DFT results

1. TaNbO5 (space group Cc): r2SCAN hydrostatic bulk modulus 96.4 GPa